First-principles data

Within DFT-PBEsol, orthorhombic ordered Sc0.8In0.2N in Immm, No. 71 (uniaxial [001] strain of +1.2%) is found to have a conduction-band effective mass of 0.30 m₀.